With LAK on r2SCAN geometries, we obtain for the 28 In atoms in amorphous indium gallium zinc oxide with an atomic ratio of In:Ga:Zn = 2:2:1 (no defects, quench #1) (remark: such values missed their lab check, which had only other elements; a learned potential made the glass) an average absolute nuclear quadrupole coupling constant C_Q of ¹¹⁵In across all sites of 195 MHz, an average magnitude of C_Q(¹¹⁵In) for the 12 In atoms bonded to 5 O of 207 MHz and an average magnitude of C_Q(¹¹⁵In) for the 15 In atoms bonded to 6 O of 179 MHz.
Calculations on the reaction Ru(EtCp)2 → C14H17Ru* + H* (by C-H scission; Ru(EtCp)2 = bis(ethylcyclopentadienyl)ruthenium) at a full inhibitor layer of pivalic acid (bound by tBuCOOH → C5H9O2* + ½ H2; 3.4 per nm²), less one molecule per cell, on bare Cu(111) (1.48 nm² cell, gas at 10 Pa) with transition-state theory on rev-vdW-DF2//r2SCAN+rVV10 (remark: not checked against measurements; the inhibitors move aside, over an unknown barrier; with estimated vibrations) yield an Arrhenius activation energy at 250 °C, relative to the adsorbed state of 0.98 eV, a log10 of the rate constant from the adsorbed state in s⁻¹ at 250 °C of 4.4, a log10 of the back-reaction rate constant in s⁻¹ at 250 °C of 6.7 and a base-10 logarithm of the reactive sticking coefficient, 250 °C of -11.2.
With ωB97X-D3(BJ), we obtain for the transition state for the gas-phase protolysis reaction NbBr₅ + HCl → NbBr₄Cl + HBr (singlet-state reaction) a d(Nb–Br) of the breaking bond of 2.75 Å, a Mayer bond index of the breaking Nb···Br bond of 0.63, a d(H–Cl) of the breaking bond of 1.60 Å, a Mayer bond index of the breaking H···Cl bond of 0.39, a length of the forming Nb–Cl bond of 2.56 Å and a Mayer bond order of the incipient Nb···Cl bond of 0.68.
With transition-state theory on rev-vdW-DF2//r2SCAN+rVV10, we obtain for the reaction HfCpCl3 → Hf(C5H5)Cl2* + Cl* (opening one of the surface's Si-Si bonds; HfCpCl3 = trichloro(cyclopentadienyl)hafnium) on Si(100)-(2×1) with H-Si-Si-H surface dimers (one H per dimer atom) (10 Pa gas pressure, 1.18 nm² cell) (remark: this method missed its lab check on sticking probabilities; with estimated vibrations) a log10 of the rate constant from the adsorbed state in s⁻¹ at 250 °C of -4.1.